r2SCAN+rVV10 gives the (130) surface of CsNaPdP2 in Cmcm a surface energy of 0.41 J/m2.
r2SCAN predicts that the (100) face of B1 Be2 Li1 O4 in Pmn2_1, no. 31 has a surface energy of 1.22 J/m2.
r2SCAN gives the (20-3) surface of Sr2Bi2ZnTi3O12 in C2 a surface energy of 1.02 J/m2.
r2SCAN gives the (110) face of Sc3Ru4In intermetallic in Im-3m, no. 229 a surface energy of 1.94 J/m2.
r2SCAN+rVV10 predicts that the (03-32) face of copper magnesium cadmium iodide (Cu2Mg5Cd3I18) in P321, no. 150 (remark: perhaps lowered by a distortion) has a surface energy of 0.16 J/m2.
r2SCAN predicts that the (11-20) face of TaNb2Mo3 intermetallic in P-3m1, no. 164 has a surface energy of 2.80 J/m2.
r2SCAN+rVV10 predicts that the (111) face of As1 Cs2 Rb1 Te3 in C2/c, no. 15 has a surface energy of 0.25 J/m2.
r2SCAN predicts that the (010) face of double perovskite Sr2CaWO6 in P2_1/c, no. 14 (remark: perhaps lowered by a distortion) has a surface energy of 1.12 J/m2.
r2SCAN predicts that the (001) surface of Sr4Bi2O in I4/mmm has a surface energy of 0.39 J/m2.
r2SCAN+rVV10 gives the (0001) surface of KAl3SnP4 in P63mc (remark: may be polar) a surface energy of 0.72 J/m2.
r2SCAN predicts that the (210) face of As3 P1 Si2 Zn2 in C2, no. 5 has a surface energy of 0.86 J/m2.
r2SCAN gives the (001) face of Ge1 Nd3 S2 in Immm, no. 71 a surface energy of 0.94 J/m2.
r2SCAN+rVV10 gives the (101) face of strontium aluminum phosphide (Sr3Al2P4) in C2/c, no. 15 a surface energy of 0.69 J/m2.
r2SCAN gives the (101) surface of BeSiS3 in P-42m a surface energy of 0.26 J/m2.
r2SCAN predicts that the (20-21) face of magnesium zinc oxide (MgZn2O3) in P6_3mc, no. 186 (remark: may be polar) has a surface energy of 1.41 J/m2.
PBEsol predicts that the (10-11) surface of Hf2Ti3RhSb3 in P63/mcm has a surface energy of 1.41 J/m2.